Computed values

- bare α-Al2O3(0001), surface Al atom (bonded to 6 O; 0.7 Å below the adsorbate-free surface's top heavy atom) beside reacted SiMeCl3 (split into CH3Cl2Si (on Al and O) and Cl (on Al)), coverage 0.73 per nm²: PBEsol ΔSCF on r2SCAN+rVV10 geometries (remark: its lab check passed, but had no case like this; other products may be lower) aluminum 2p3/2 core-electron binding energy shift (ΔCEBE) from the same level in the substrate 0.15 eV
- amorphous InGaZnO4 with 6.9 OH per nm², Al atom (in C2H6Al; bonded to 2 C, and to 2 O of the surface) of reacted AlMe3 (split into C2H6Al (on O) and CH3 (on Ga)), coverage 0.86 per nm²: PBEsol ΔSCF on r2SCAN+rVV10 geometries (remark: not checked against measurements; one small patch, and a learned potential made the glass; the surface is metastable, as it has a lower form; other products may be lower) Al 2p3/2 CLS (ref. Al bonded to 3 C in TMAl gas) -1.65 eV
- bare AlN(10-10), surface Al atom (bonded to 3 N; 0.2 Å below the surface's top heavy atom; one of 6 alike): PBEsol ΔSCF on r2SCAN+rVV10 geometries (remark: its lab check passed, but had no case like this) aluminum 2p3/2 core-electron binding energy shift (ΔCEBE) from the same level in the substrate 0.76 eV
- bare, unpassivated (110) NiAl, surface Al atom (bonded to 6 Ni and 4 Al, and to N and Si of the adsorbate; level with the adsorbate-free surface's top heavy atom) beside reacted trisilylamine (split into H7NSi3 (on Al and Ni) and 2 × H (on Ni)), θ = 1.08 nm⁻²: r2SCAN ΔSCF on r2SCAN+rVV10 geometries (remark: its lab check passed, but had no case like this; other products may be lower) aluminum 2p3/2 core-electron binding energy shift (ΔCEBE) from the same level in the substrate 0.63 eV, Al 2p3/2 initial-state shift vs. the substrate line 0.63 eV, ΔBE_final(Al 2p3/2) vs. substrate peak 0.00 eV
- amorphous SiO$_2$ with 4.1 Si-CH$_3$ groups/nm², Al atom (bonded to 3 C, and to O of the surface) of intact adsorbed AlMe3, θ = 0.69 nm⁻²: r2SCAN ΔSCF on r2SCAN+rVV10 geometries (remark: not checked against measurements; one small patch, and a learned potential made the glass; at best metastable, as a reacted form is lower) Al 2p3/2 CLS (ref. Al bonded to 3 C in TMAl gas) -2.04 eV, initial-state part of the Al 2p3/2 shift (relative to Al bonded to 3 C in gaseous AlMe3) -1.15 eV, final-state (screening) part of the Al 2p3/2 shift (relative to Al bonded to 3 C in gaseous AlMe3) -0.89 eV
- bare, unpassivated (110) RuAl, Al atom (in C4H10AlO; bonded to O and C, and to 2 Ru of the surface) of reacted AlMe2(OiPr) (split into C4H10AlO (on Al and Ru) and CH3 (on Ru)), θ = 1.00 nm⁻²: r2SCAN ΔSCF on r2SCAN+rVV10 geometries (remark: its lab check passed, but had no case like this; other products may be lower) aluminum 2p3/2 core-electron binding energy shift (ΔCEBE) from the same level in the substrate 0.80 eV, Al 2p3/2 initial-state shift vs. the substrate line 0.61 eV, ΔBE_final(Al 2p3/2) vs. substrate peak 0.19 eV
- fluorinated MgO(111), with 13.1 bridging F per nm², Al atom (bonded to 3 Cl, and to F of the surface) of intact adsorbed AlCl3, θ = 1.09 nm⁻²: HSE06 ΔSCF on r2SCAN+rVV10 geometries (remark: not checked against measurements) XPS chemical shift of Al 2p3/2 vs. Al bonded to 3 Cl in AlCl$_3$(g) -1.86 eV
- Si(100)-(2×1):H,OH with one of each on every dimer and all OH along the same edge of the row, Al atom (in C2H6Al; bonded to 2 C, and to 2 O of the surface) of reacted AlMe3 (split into C2H7AlO (with OH from the slab, on O) and CH3 (on Si)), θ = 0.85 nm⁻²: r2SCAN ΔSCF on r2SCAN+rVV10 geometries (remark: not checked against measurements; other products may be lower) Al 2p3/2 CLS (ref. Al bonded to 3 C in TMAl gas) -1.74 eV, initial-state part of the Al 2p3/2 shift (relative to Al bonded to 3 C in gaseous AlMe3) -0.29 eV, final-state (screening) part of the Al 2p3/2 shift (relative to Al bonded to 3 C in gaseous AlMe3) -1.45 eV
- amorphous Si$_3$N$_4$ bearing 4.3 NH$_2$ groups and 4.3 NH groups per square nanometer, Al atom (bonded to 3 C, and to N of the surface) of intact adsorbed AlMe3, θ = 0.86 nm⁻²: r2SCAN ΔSCF on r2SCAN+rVV10 geometries (remark: not checked against measurements; one small patch, and a learned potential made the glass; the surface is metastable, as it has a lower form) Al 2p3/2 CLS (ref. Al bonded to 3 C in TMAl gas) -3.06 eV, initial-state part of the Al 2p3/2 shift (relative to Al bonded to 3 C in gaseous AlMe3) -1.71 eV, final-state (screening) part of the Al 2p3/2 shift (relative to Al bonded to 3 C in gaseous AlMe3) -1.35 eV
- HfO$_2$($\bar{1}$11) (monoclinic, clean surface), Al atom (bonded to 2 C and Cl, and to O of the surface) of intact adsorbed AlMe2Cl, θ = 0.76 nm⁻²: HSE06 ΔSCF on r2SCAN+rVV10 geometries (remark: not checked against measurements) shift in Al 2p3/2 binding energy from that of Al bonded to 2 C and Cl in gas-phase dimethylaluminum chloride (DMAC) -2.03 eV
- adsorbate-free Rh(111), Al atom (in C4H10AlO; bonded to O and C, and to 2 Rh of the surface) of reacted AlMe2(OiPr) (split into C4H10AlO (on Rh) and CH3 (on Rh)), θ = 1.01 nm⁻²: PBEsol ΔSCF on r2SCAN+rVV10 geometries (remark: not checked against measurements; other products may be lower) core-level Al 2p3/2 binding-energy shift (relative to Al bonded to O and 2 C in gaseous AlMe2(OiPr), after adding the adsorbate-free surface's work function) -1.72 eV
- (0001) surface of ruthenium with every fcc hollow occupied by one hydrogen atom, Al atom (bonded to 3 Cl, and to Ru of the surface) of intact adsorbed AlCl3, θ = 0.99 nm⁻²: RPBE ΔSCF on r2SCAN+rVV10 geometries (remark: not checked against measurements) ΔE$_B$(Al 2p3/2) relative to Al bound to 3 Cl in AlCl$_3$(g), with the adsorbate-free work function φ added to the Fermi-referenced E$_B$ -3.95 eV